Calculated properties

Task: estimate the LDA on r²SCAN+rVV10 geometries result for an unsupported 5-cation-layer (111) slab cleaved from ferroelectric o-HfO2 (Pca21) (P ∥ c, 1 × (O → 2 Cl) per face, 45 Å² cell) (remark: not checked against measurements; it may have no barrier to the lower form; only metastable).
Answer: difference in vacuum energy level, positively poled face minus negatively poled face -1.83 eV